Simulation summary

Within HISS, the (100) surface of Rb2NaMnF6 (space group I4/mmm) (5.9 Å film) is found to have an E_vac − E_VBM of 8.0 eV. a CdK2Rb2P2(11-20) slab (space group R-3m) (film thickness 8.7 Å) was studied in PBEsol, where its E_vac − E_VBM equals 2.8 eV. Within LDA, a Sn2Pb5Se7(0 1 0) slab (space group C2/m) (film thickness 13.4 Å) is found to have an E_vac − E_VBM of 4.6 eV. an Al2Cs2P2S(0 1 0) slab (space group C2/m) (film thickness 9.9 Å) was studied in WC, where its E_vac − E_VBM equals 3.6 eV. A nanosheet of Ga2In6TeSe7 was studied in r2SCAN+D3(BJ) (remark: doubtful), where its E_vac − E_VBM equals 6.0 eV. Within LDA, an InNa4Br5(1 0 0) slab (space group I4/m) (film thickness 4.8 Å) is found to have an E_vac − E_VBM of 5.0 eV. Within r²SCAN, a Sn2CaK2S4(1 0 0) slab (space group C2/m) (film thickness 6.5 Å) is found to have an E_vac − E_VBM of 4.4 eV. Within TASK, a nanosheet of PbO (space group P6_3mc) (4 layers thick) (remark: doubtful) is found to have an E_vac − E_VBM of 4.0 eV.